Computed values

1. AgAlSe2 (#115): r²SCAN static permittivity behind the polarons 8.4